Simulation summary

Q: What does rev-vdW-DF2 give for the reaction of adsorbed Cu(C2H5) with adsorbed H to give adsorbed Cu and adsorbed C2H6 on the (111) surface of copper (remark: this method puts whole depositions too far uphill)?
A: The reaction energy relative to isolated adsorbed species, without coadsorbate interactions is -0.58 eV.

Task: estimate the DFT (r2SCAN) result for an O atom (bonded to 3 In and 1 Ga; 2.96 Å from the defect) at an O vacancy (charge 0; the missing O was bonded to 3 In; nearest metals In at 1.8 Å, In at 1.9 Å, In at 2.3 Å, Ga at 3.2 Å and Zn at 3.6 Å) in InGaZnO4 in a low-density amorphous state at 4.75 g/cm³ (remark: not checked against measurements; a learned potential made the glass; with the core hole its sign may differ).
Answer: initial-state ΔBE(O 1s) vs. the O mean in the defect-free film -0.12 eV and initial-state ΔBE(O 1s) vs. the same atom without the defect 0.13 eV

Task: estimate the r2SCAN-D4//ωB97X-D3(BJ) result for the gas-phase formation of Nb(NH2NH)Br4 and HBr from NbBr5 and N2H4 by protonolysis (remark: the same calculation in ωB97M-V missed its lab check on activation energies).
Answer: enthalpy of the singlet transition state for step 1 of 2 relative to the separated reactants at 298 K -41.5 kJ mol⁻¹

Task: estimate the r2SCAN+rVV10 result for GaN (wurtzite), B content 25% of cation sites (single-domain, fully relaxed Ga36B12N48 supercell, one special quasi-random structure) (remark: not checked against measurements).
Answer: elastic modulus C11 430 GPa, elastic modulus C12 149 GPa, elastic modulus C13 109 GPa, elastic modulus C33 419 GPa and elastic modulus C44 116 GPa

Q: What does r2SCAN ΔSCF on HSE06 geometries give for an O atom (bonded to 2 Si at 1.63 to 1.64 Å with an angle of 142°; 3.2 Å from the defect's centre; 1.7 Å into the amorphous SiO2 from the interface) at a Si dangling bond (backed by three Si, a model of the Pb1 centre) (charge 0; spin moment 1 μB; 0.6 Å into the Si from the interface) in a stack of nitrogen-containing SiO2 on the (001) surface of silicon (remark: atoms' shifts narrowly missed their lab check; one small model of the interface; the mean of any spin-split line)?
A: The O 1s binding energy shift relative to the average inside the defect-free amorphous SiO2 is -0.55 eV.

Q: What does r2SCAN+rVV10 give for the reaction O-[C3H9Si]* + HfCl4 → O-HfCl3* + [C3H9Si]Cl at a full inhibitor layer of (dimethylamino)trimethylsilane (bound by SiMe3(NMe2) + H* → SiC3H9* + C2H7N; 2.8 per nm²) on Cu2O(100) with a bridging OH density of 5.6 nm⁻², as a model of the native oxide on Cu (cell footprint 1.43 nm²) (remark: not checked against measurements)?
A: The ΔETS (vs. separated reactants) is 1.69 eV and the ΔE‡ (from the adsorbed state) is 2.03 eV.

Q: What does harmonic transition-state theory on rev-vdW-DF2 give for the reaction Al(CH3CH(CH2)CH3)2I* → Al(CH3CH(CH2)CH3)2* + I* on Al-terminated θ-CuAl2(001) (remark: this method missed its lab check on barriers)?
A: The log10(kf/s⁻¹) at 200 °C is 11.2, the log10(kf/s⁻¹) at 300 °C is 11.5, the log10(kf/s⁻¹) at 400 °C is 11.7, the common logarithm of the rate constant of the back reaction in s⁻¹ per site, at 300 °C and unit coverages is 12.5 and the log10 of the reactive sticking probability at 300 °C is 0.0.

Q: What does r2SCAN+rVV10//rev-vdW-DF2 give for the reaction Ta(NH2)F2* → Ta(NH2)F* + F* on N-terminated ε-TaN(10-11) (remark: the same calculation in rev-vdW-DF2 missed its lab check)?
A: The energy barrier for the surface reaction from the adsorbed initial state is 0.47 eV.

Q: What does DFT (LDA) give for monoclinic P21/c Hf0.5Zr0.5O2 with 3.12% Mg substitution on the cation sublattice and, on the O sublattice, 1.56% charge-compensating plus 3.12% uncompensated vacancies (stress-free, Zr16Hf15MgO61 SQS supercell, one configuration) (remark: not checked against measurements; the gap is narrow, which makes responses unsure)?
A: The εr^S (static, mean) is 19.1, the ε∞ (mean) is 5.93, the minimum principal value of the static relative permittivity tensor at fixed strain is 15.4, the intermediate principal static dielectric constant (strain-clamped) is 19.4 and the maximum principal value of the clamped static dielectric tensor (constant strain) is 22.5.

Q: What does LDA on r2SCAN+rVV10 geometries give for a shorted MIM capacitor with a wurtzite Al0.67Sc0.33N(0001) dielectric and Al(111) electrodes (6-cation-layer monodomain film, zigzag-chain ordering of the minority cation, abrupt interfaces, face-centered cubic aluminum strained to match) (remark: not checked against measurements; the film is so thin that its interfaces distort its middle; an electrode reconstructed)?
A: The electric field in the film perpendicular to the interfaces (positive in the polarisation direction) is 1.2 MV/cm.

Q: What does RPBE//rev-vdW-DF2 give for the reaction Rh(Me-amd)(CO)2* → Rh(Me-amd)(CO)* + CO* on Si-terminated MnP-type RhSi(011) (axes b < a < c) (Me-amd: N,N'-dimethylacetamidinate) (remark: this method puts whole depositions too far uphill)?
A: The reaction energy relative to isolated adsorbed species, without coadsorbate interactions is -0.10 eV.

Task: estimate the r2SCAN ΔSCF on r2SCAN+rVV10 geometries result for a Ru atom (in C5H5Ru; bonded to 5 C, and to 3 Si of the surface) of the adsorbed product of the step Si-H* + RuCp2 → Si-Ru(C5H5)* + CpH on Si(100)-(2×1), with one H on each dimer atom (coverage 0.85 per nm²) (remark: not checked against measurements; the product may have lower forms; less sure, as electrons probably drifted into a level that the hole pulls down; less sure for a transition metal in a compound).
Answer: core-level Ru 3d5/2 binding-energy shift (relative to Ru bonded to 10 C in gaseous RuCp2) -0.91 eV and final-state (screening) part of the Ru 3d5/2 shift (relative to Ru bonded to 10 C in gaseous RuCp2) -2.33 eV

Q: What does r2SCAN-D4//ωB97X-D3(BJ) give for the gas-phase dipolar dissociation e⁻ + Rh(PF3) → Rh⁺ + PF3⁻ + e⁻ (remark: not checked against measurements; an atom's spin-orbit lowering may be too small)?
A: The thermodynamic threshold (T = 0 K) is 10.20 eV.

Q: What does ωB97M-V//ωB97X-D3(BJ) give for the reaction H2CN(g) + e⁻ → N⁺(g) + CH2⁻(g) + e⁻ (parent molecule: methaniminyl radical) (remark: not checked against measurements)?
A: The thermodynamic threshold (T = 0 K) is 20.37 eV.

Task: estimate the r2SCAN-D4//ωB97X-D3(BJ) result for the gas-phase dissociative electron attachment e⁻ + YH(vinyl)2 → YH(vinyl)⁻ + C2H3 (remark: not checked against measurements).
Answer: thermodynamic threshold (T = 0 K) 2.64 eV

Task: estimate the transition-state theory on optB88-vdW//r2SCAN+rVV10 result for the reaction Mo(NtBu)2(NMe2)2 → Mo(NtBu)2(NMe2)* + NMe2* (Mo(NtBu)2(NMe2)2 = bis(tert-butylimido)bis(dimethylamido)molybdenum) at a full inhibitor layer of acetylacetone (enol) (bound by Hacac → C5H7O2* + ½ H2; 3.4 per nm²), less one molecule per cell, on pristine (100) surface of TiN (1.78 nm² supercell, gas pressure 10 Pa) (remark: not checked against measurements; a product has no bond to the surface, and might desorb; an unconfirmed saddle; with estimated vibrations).
Answer: common logarithm of the rate coefficient for the reverse process (per second) at 250 °C -4.6

Q: What does ωB97M-V/SMD//B3LYP-D4 give for aqueous Ge-H bond hydrolysis in GeH(GeH3)2-H (a Ge model cluster) (direct pathway with no adduct intermediate, in pure water, 4 extra water molecules treated explicitly) (remark: this method missed its lab check)?
A: The ΔG(separated reactants → reactant complex) at 25 °C is 22.1 kJ mol⁻¹, the transition-state Gibbs energy with respect to the separated reactants at 25 °C (Ge-O bond forming, Ge-H bond breaking, 5 hydrogen transfers) is 189.9 kJ mol⁻¹ and the G(product complex) − G(separated reactants) at 25 °C is 24.3 kJ mol⁻¹.

Task: estimate the HSE06 on r2SCAN geometries result for the recoil ejection of O from the surface of alpha-cristobalite SiO2 (101) (fluorine coverage: 4.9 atoms/nm²) (O atom 1.42 Å below the topmost atom, with 2 O-Si bonds to the surface, recoil along the outward surface normal, 1.63 nm² cell, 0 K) (remark: not checked against measurements).
Answer: energy required to fully detach neutral O without re-optimisation of any atomic positions 9.27 eV

Task: estimate the hybrid DFT (HSE06) result for L10 PdCd (remark: not checked against measurements).
Answer: ρ₀λ product along a (constant mean free path approximation) 14.7 ×10⁻¹⁶ Ω m², ρ₀λ product along c (constant mean free path approximation) 8.56 ×10⁻¹⁶ Ω m² and orientation-averaged ρ₀λ figure of merit in the constant-mean-free-path approximation 11.9 ×10⁻¹⁶ Ω m²

Task: estimate the LDA + Landauer transport result for the fcc Cu(111) / Ti-terminated Mn5Si3-type Ti5Si3(10-10) junction (written bottom/top, 20:3 surface unit cells matched, mismatch strain up to 1.8%, each crystal twisted by 3° from the previous one (close-packed rows)) (remark: the same calculation in r2SCAN missed its lab check on sharp joins of pure metals; an idealized interface; its magnetic state is unsure).
Answer: AR_↑ 6.17 fΩ m² and spin-down specific resistance 6.17 fΩ m²

Q: What does ωB97M-V//ωB97X-D3(BJ) give for the abstraction HfCl4(g) + SiCl3(g) → HfCl3(g) + SiCl4(g) (remark: this method missed its lab check on activation energies; the saddle lies below the separated products; strong spin-orbit coupling is left out)?
A: The enthalpy of activation at 298 K (doublet pathway, from separated reactants) is 30.4 kJ mol⁻¹.

Q: What does r2SCAN + SOC give for Ca4Rh3H12 [Im-3m, no. 229] (r2SCAN-relaxed structure)?
A: The ⟨vF⟩ is 8.57 ×10⁵ m/s.

Task: estimate the scalar-relativistic LDA result for an isolated pair of neutral Ni and Tc atoms (lowest electronic state found, relative to the separate atoms) (remark: not checked against measurements).
Answer: interaction energy at a separation of 1.3 Å 19.62 eV, interaction energy at a separation of 1.4 Å 10.02 eV, interaction energy at a separation of 1.5 Å 4.107 eV, interaction energy at a separation of 1.6 Å 0.414 eV, interaction energy at a separation of 1.8 Å -3.388 eV and interaction energy at a separation of 2 Å -4.481 eV

Q: What does r2SCAN+rVV10 give for hydroxylated m-HfO2 (001) surface, bridging OH density 7.6 nm⁻², following replacement of 7.6 OH nm⁻² by Cl (simulation cell with a 1.05 nm² cross-section parallel to the surface)?
A: The highest occupied state of the slab's upper half relative to the vacuum level is -7.73 eV and the lowest empty level of the top half of the slab, measured from vacuum is -3.38 eV.

Task: estimate the optB88-vdW//rev-vdW-DF2 result for Hdmpd adsorbed on Ru(0001) (Hdmpd: 2,4-dimethyl-1,3-pentadiene) (remark: the same calculation in rev-vdW-DF2 missed its lab check).
Answer: surface binding energy of the adsorbate, Eb (negative if bound) -2.33 eV and ΔE_form (ref. CH4(g) and H2(g)) 4.02 eV

Task: estimate the LAK on r2SCAN geometries result for an In atom (bonded to 6 O; to 5 O without the defect; 2.66 Å from the defect) at interstitial H (charge +1; as a hydroxyl; nearest metals In at 2.5 Å, In at 2.7 Å, In at 2.7 Å, In at 2.9 Å and In at 3.2 Å) in a-In-Ga-O (cation ratio In:Ga = 3:1) (remark: such values missed their lab check, which had only other elements; a learned potential made the glass).
Answer: ¹¹⁵In nuclear quadrupole coupling constant (C_Q) 186 MHz

Task: estimate the DFT (r2SCAN) result for an O atom (bonded to 3 In at 2.06 to 2.15 Å) (the higher in coupling of 2 such) in amorphous oxide with a metal composition of In:Ga:Zn = 3:1:1 (quenched, defect-free, sample ID 1) (remark: such values missed their lab check; a learned potential made the glass).
Answer: ¹⁷O NMR quadrupolar coupling parameter C_Q 4.18 MHz and EFG tensor asymmetry 0.40

Task: estimate the DFT (r2SCAN) result for interstitial H in zinc-blende AlAs [F-43m] (charge +1).
Answer: Bader partial charge q on one arsenic atom lying 1.5 Å from the defect center -1.06 e, Bader partial charge q on one aluminum atom lying 1.8 Å from the defect center 1.97 e, 3-atom average of the Al net atomic charge (Bader) at 3.2 Å from the defect center 1.99 e, 3-atom average of the As net atomic charge (Bader) at 3.2 Å from the defect center -1.98 e, 6-atom average of the As net atomic charge (Bader) at 4.2 Å from the defect center -1.99 e and Bader partial charge q on one aluminum atom lying 4.2 Å from the defect center 2.00 e

Task: estimate the RPBE result for interstitial C at the metastable form of the coincidence interface of Al3Sc(111) with N-terminated wurtzite AlN(000-1) (Γ = 1/1.16 atoms/nm², 4:13 interface supercell, twisted by 13.9°, AlN lattice strained 3.2% and 3.2%) (remark: the same calculation in r2SCAN missed its lab check; an idealized interface, with no sites tried inside the AlN; the clean interface may be only metastable; the conductor would break within itself first; the fracture surfaces are metastable).
Answer: Rice-Wang change in work of separation per solute atom, solute on the Al3Sc fracture surface (negative if embrittling) 0.05 eV

Q: What does HISS give for an O vacancy near the interface of HfO2/SiO2 on Si(001) (0.1 Å into the amorphous SiO2 from interface 1, the upper (001) face of Si against SiO2, at a site bonded to 2 Si) (remark: one site in one model; shallow levels aren't counted)?
A: The equilibrium charge state for any Fermi level position in the Si gap is 0.00 e.

Task: estimate the hybrid DFT (HSE06) result for HfO2 with tantalum on 12.5% of its cation sites and charge-compensating vacancies on 3.12% of its cation sites, in the polar orthorhombic Pca2_1 phase (fully relaxed, one Hf27Ta4O64 special quasirandom structure (SQS), single-domain, x_1 along the long axis and x_3 along P, with P referenced to fluorite) (remark: not checked against measurements).
Answer: elastic modulus C11 336 GPa, elastic modulus C22 388 GPa, elastic modulus C33 386 GPa, elastic modulus C23 120 GPa, elastic modulus C13 91 GPa and elastic modulus C12 121 GPa

Task: estimate the LAK + Boltzmann transport with a constant mean free path result for HfIr3 [Pm-3m, no. 221] (r2SCAN-relaxed structure) (remark: the same calculation in r2SCAN missed its lab check).
Answer: ordinary Hall effect (OHE) coefficient at 295 K (weak field, negative for electrons) 1.89 ×10⁻¹⁰ m³/C